DFT results

Crystal; Space group; Case; Method; Remark; Result
hexagonal GaN; -; defect pair of a F interstitial and Ga-site Be, charge 0, C1 symmetry, local vibrational mode: the 3rd highest of 5, in a phonon gap; DFT (r2SCAN); its lab check passed, but had no case like this; harmonic wavenumber 475 cm-1
H-saturated Si(100)-2×1 (two H per dimer, one on each Si); -; loss peak (mostly the Si-H stretch of SiH bonded to three Si) in the infrared difference spectrum (after less before, reacting groups only, field normal to the surface, 20 cm-1 line width) of the step Si-H* + Ir(acac)3 → Si-Ir(acac)2* + Hacac, cell covering 1.2 square nanometres; r²SCAN+rVV10; the product may have lower forms; harmonic wavenumber 2162 cm-1
bare Mo(110) surface; -; band of the symmetric C-H stretch of CH3 bonded to Si (one mode per cell) at the reacting site after the step SiMe3(NMe2) → SiMe3* + NMe2*, cell covering 1.1 square nanometres; DFT (PBEsol); "such values missed their lab check in r2SCAN+rVV10; the product may have lower forms"; harmonic wavenumber 2924 cm-1
zinc-blende GaAs; F-43m; defect pair of a missing As atom and As-site N, charge +3, Cs symmetry, local vibrational mode: the 3rd highest of 3; HSE06 at r²SCAN's lattice; -; harmonic wavenumber (64-site cell, one k-point) 403 cm-1
bare Cu(111) surface; -; "band of the bend of CH bonded to two C (mixed with the bend of CH bonded to two C and Ru; bend of CH bonded to two C and Cu; one mode per cell) at the reacting site after the step RuCp2 → Ru(C5H5)* + C5H5*, cell covering 0.9 square nanometres"; DFT (PBEsol); "such values missed their lab check in r2SCAN+rVV10; the product may have lower forms"; harmonic wavenumber 833 cm-1
hexagonal La2O3; P-3m1; Ge on La's site next to interstitial O, charge -1, C1 but nearly Cs symmetry, local vibrational mode: the 2nd highest of 5, mostly of atoms other than the defect's O; HSE06 at r²SCAN's lattice; "its lab check passed, but had no case like this; the structure may be metastable in r2SCAN; the structure changed as it relaxed"; harmonic wavenumber 686 cm-1
α-quartz SiO2; P3221; S on O's site next to a vacancy of Si, charge 0, C1 symmetry, local vibrational mode: the highest of 2, mostly of atoms other than the defect's S, in a phonon gap; DFT (r2SCAN); "its lab check passed, but had no case like this; the defect's name may not fit its relaxed structure"; "harmonic wavenumber 974 cm-1; harmonic wavenumber (³⁴S in place of ³²S at the defect's S) 973 cm-1"
hydroxylated monoclinic HfO2(001) slab carrying 7.6 bridging OH groups per square nanometer; -; "band of the Hf-O stretch of OH bonded to three Hf (mixed with the symmetric Hf-O stretch of OH bonded to two Hf; the higher in wavenumber of 2 such; one mode per cell) at the reacting site before the step O-H* + O-HfCl3* → (O)2HfCl2* + HCl (earlier: HfCl4 binds at O-H and loses Cl as HCl; one surface proton had also moved), cell covering 1.1 square nanometres"; rev-vdW-DF2; "such values missed their lab check in r2SCAN+rVV10; less sure, as it couples to atoms that were held"; harmonic wavenumber 494 cm-1
Ir(111) with 0.25 ML of O in fcc hollows, (2×2); -; band of the symmetric Ir-O stretch of OH bonded to two Ir (one mode per cell) at the reacting site after the step Ru(EtCp)2 → C14H17Ru* + H* (Ru(EtCp)2 dissociates at a C-H bond of an ethyl's CH3), cell covering 1.0 square nanometres; rev-vdW-DF2; "such values missed their lab check in r2SCAN+rVV10; the product may have lower forms"; harmonic wavenumber 404 cm-1
wurtzite AlN; P6_3mc; defect pair of a N self-interstitial and Al-site B, charge +2, Cs symmetry, local vibrational mode: the 2nd highest of 5; HSE06 at r²SCAN's lattice; -; harmonic wavenumber 1163 cm-1
zinc-blende Si0.5Ge0.5; F-43m; defect pair of a F interstitial and Ge-site P, an ordered alloy, charge 0, C3v symmetry, local vibrational mode: the highest of 5, mainly a stretch of Si-F; RPBE at r²SCAN's lattice; -; harmonic wavenumber (64-site cell, one k-point) 428 cm-1
β-phase Si3N4 (0001) surface with areal densities of 6.0 NH2/nm² and 6.0 NH/nm²; -; band of the antisymmetric C-H stretch of CH3 bonded to C (4 modes per cell) at the reacting site after the step Ru(dmbd)(CO)3 → Ru(dmbd)(CO)2* + CO (dmbd = 2,3-dimethylbutadiene), cell covering 1.5 square nanometres; r²SCAN+rVV10; "such values missed their lab check in r2SCAN+rVV10; the product may have lower forms"; "harmonic wavenumber (intensity-weighted mean) 3089 cm-1; anharmonic wavenumber (Morse estimate) 2961 cm-1; harmonic wavenumber with D in place of H 2285 cm-1"
cubic In2O3; -; defect pair of O-site N and In-site Ge, charge +3, C1 symmetry, local vibrational mode: the 2nd highest of 2, mainly a stretch of Ge-N; RPBE at r²SCAN's lattice; its lab check passed, but had no case like this; harmonic wavenumber 671 cm-1
zinc-blende InP; F-43m; Se on P's site next to interstitial H, charge 0, C3v symmetry, local vibrational mode: the highest of 2 found about its light atoms, mainly a stretch of In-H; HSE06 at r²SCAN's lattice; rough, as the stretch pulls hard on its neighbours; harmonic wavenumber (64-site cell, one k-point) 1333 cm-1
a-InGaZnO4 (6.9 OH/nm²); -; "loss peak (mostly the O-H stretch of OH bonded to Ga and In; the higher in wavenumber of 2 such) in the infrared difference spectrum (after less before, reacting groups only, field normal to the surface, 20 cm-1 line width) of the step O-H* + AlMe3 → O-AlMe2* + CH4, cell covering 1.2 square nanometres"; r²SCAN+rVV10; "such values missed their lab check in r2SCAN+rVV10; one small patch, and a learned potential made the glass; the product may have lower forms"; harmonic wavenumber 3800 cm-1
bare Rh(111); -; "band of the antisymmetric deformation of CH3 bonded to N (the lower in wavenumber of 2 such; 2 modes per cell) at the reacting site after the step SiMe3(NMe2) → SiMe3* + NMe2*, 1.0 nm² cell"; r²SCAN+rVV10; "such values missed their lab check in r2SCAN+rVV10; the product may have lower forms"; "harmonic wavenumber (intensity-weighted mean) 1395 cm-1; harmonic wavenumber with D in place of H 1002 cm-1"
clean p(2×2)-reconstructed Ge(100) surface with asymmetric dimers; -; "band of the rock of CH3 bonded to C (mixed with the N-C stretch of CH2 bonded to C and N; C-C stretch of CH3 bonded to C; the 2nd highest in wavenumber of 3 such; one mode per cell) at the reacting site after the step Hf(NEtMe)4 → Hf(NEtMe)3* + NEtMe*, cell covering 1.3 square nanometres"; DFT (PBEsol); "another conformer than in r2SCAN+rVV10; the product may have lower forms"; harmonic wavenumber 866 cm-1
pristine m-ZrO2(-111) surface; -; band of the symmetric C-H stretch of CH3 bonded to Si (3 modes per cell) at the reacting site after the step SiMe3(NMe2) → SiMe3* + NMe2*, cell covering 1.3 square nanometres; rev-vdW-DF2; "such values missed their lab check in r2SCAN+rVV10; the product may have lower forms"; harmonic wavenumber (intensity-weighted mean) 2926 cm-1
wurtzite ZnO; -; defect pair of a missing Zn atom and O-site N, charge +1, C1 symmetry, local vibrational mode: the 2nd highest of 3, in a phonon gap; RPBE at r²SCAN's lattice; "its lab check passed, but had no case like this; the defect's name may not fit its relaxed structure"; harmonic wavenumber 358 cm-1
hydroxyl-terminated α-Al2O3(0001) (15.3 μ-OH/nm²); -; "band of the Al-O stretch of OH bonded to two Al (mixed with the rock of CH3 bonded to Si; antisymmetric Si-C stretch of CH3 bonded to Si; one mode per cell) at the reacting site before the step O-SiMe3* + ZnEt2 → O-ZnEt* + SiMe3Et (earlier: SiMe3(NMe2) binds at O-H and loses NMe2 as HNMe2), cell covering 1.4 square nanometres"; rev-vdW-DF2; such values missed their lab check in r2SCAN+rVV10; harmonic wavenumber 640 cm-1
tetragonal rutile SnO2; -; defect pair of O-site N and Sn-site Ga, charge +4, C1 symmetry, local vibrational mode: the highest of 4 found about its light atoms; RPBE at r²SCAN's lattice; its lab check passed, but had no case like this; harmonic wavenumber 1226 cm-1
bare Ru(0001) surface; -; band of the antisymmetric Si-Cl stretch of Cl bonded to Ru and Si (one mode per cell) at the reacting site after the step SiCl4 → SiCl3* + Cl*, cell covering 1.0 square nanometres; DFT (PBEsol); "such values missed their lab check in r2SCAN+rVV10; the product may have lower forms"; harmonic wavenumber 369 cm-1